amorphous In-Zn oxide (In:Zn = 1:2), O atom (bonded to 4 Zn; 3.65 Å from the defect) at an O vacancy with one H 3.9 Å away (charge -1; as H on metal; the missing O was bonded to 1 In and 3 Zn; the metals nearest to the vacant site are In at 1.7 Å, Zn at 1.8 Å, In at 2.4 Å, In at 2.5 Å and Zn at 3.2 Å) by DFT-r2SCAN (remark: not checked against measurements; a learned potential made the glass; it may ionize in a larger cell; metals trap two of the electrons, and in HSE06 such forms are almost never as stable as charge +1; includes a lasting rearrangement of the glass; without the cell's charged background, about 0.2 eV higher per unit of positive charge; with the core hole its sign may differ) => O 1s binding energy shift in the initial-state approximation, relative to the O mean in the pristine film 0.26 eV, initial-state contribution to the O 1s binding energy shift, referenced to the same atom with no defect present -0.33 eV
amorphous indium gallium zinc oxide with an atomic ratio of In:Ga:Zn = 3:2:1, O atom (bonded to 1 In, 2 Ga and 1 Zn; 3.86 Å from the defect) at interstitial H (charge -1; as H on metal; nearest metals Ga at 1.7 Å, Ga at 1.9 Å, Ga at 2.8 Å, Ga at 2.9 Å and In at 3.3 Å) by DFT-r2SCAN (remark: not checked against measurements; a learned potential made the glass; usually not the lowest form at this charge; without the cell's charged background, about 0.2 eV higher per unit of positive charge; with the core hole its sign may differ) => O 1s binding energy shift in the initial-state approximation, relative to the O mean in the pristine film 0.20 eV, initial-state contribution to the O 1s binding energy shift, referenced to the same atom with no defect present -0.26 eV
amorphous Ga-Zn-O with Ga:Zn = 1:1, O atom (bonded to 1 Ga and 2 Zn; 3.70 Å from the defect) at an O vacancy holding one H (charge +1; as H on metal; the missing O was bonded to 1 Ga and 3 Zn; nearest metals Zn at 2.0 Å, Zn at 2.0 Å, Ga at 2.1 Å, Zn at 2.1 Å and Ga at 3.2 Å) by DFT-r2SCAN (remark: not checked against measurements; a learned potential made the glass; without the cell's charged background, about 0.2 eV higher per unit of positive charge; with the core hole its sign may differ) => O 1s binding energy shift in the initial-state approximation, relative to the O mean in the pristine film -0.69 eV, initial-state contribution to the O 1s binding energy shift, referenced to the same atom with no defect present -0.02 eV
amorphous Ga-Zn-O with Ga:Zn = 1:2, O atom (bonded to 1 Ga and 2 Zn; to 1 Ga and 3 Zn without the defect; 2.76 Å from the defect) at an O vacancy (charge +2; the missing O was bonded to 4 Zn; nearest metals Zn at 2.4 Å, Zn at 2.5 Å, Zn at 2.7 Å, Zn at 2.8 Å and Zn at 3.2 Å) by DFT-r2SCAN (remark: not checked against measurements; a learned potential made the glass; without the cell's charged background, about 0.2 eV higher per unit of positive charge; with the core hole its sign may differ) => O 1s binding energy shift in the initial-state approximation, relative to the O mean in the pristine film 0.04 eV, initial-state contribution to the O 1s binding energy shift, referenced to the same atom with no defect present 0.07 eV